Computed values

We ran DFT (PBEsol) on monoclinic PtHfCa$_{2}$O$_{6}$ in C2/m (remark: doubtful) and found that its CBM effective mass is 1.12 m0.